Simulation summary

Formula, System, Functional, Remark, ²⁹Si isotropic hyperfine coupling constant [MHz], Anisotropic HF interaction constant b for ²⁹Si (defined by A∥ = a + 2b) [MHz]
Si (silicon), "Au_{Si}–Fᵢ complex, charge 0, spin 1, about Cs symmetry, nucleus: Si with 4 Si at 2.36 Å, 3.71 Å from the atom with the most spin, mean of 4 alike", PBEsol on HSE06 geometries, the ground state is unsure; the isotropic part lacks core polarization, -6.82, -1.27